Task: estimate the r²SCAN+rVV10 result for the reaction Si-C + NH3 → Si-NH2 + H-C of one molecule with one Si-C bond in a-SiOC (9 at.% C, H-free, Si$_{42}$C$_{10}$O$_{64}$ supercell) (at one 1.96 Å bond picked for a low product, with the attacked Si bonded to 3 O and 1 C, and the leaving C to 4 Si at angles of 105°, 106° and 127° to the bond, in the product) (remark: the glass is a bond-switching model).
Answer: interatomic distance from the attacked Si center to the leaving-group C 3.79 angstrom, Si–N_mol distance at the attacked Si 1.67 angstrom, separation of the migrating hydrogen from the molecule-derived nitrogen 4.37 angstrom and C(leaving)–H(transferred) distance 1.10 angstrom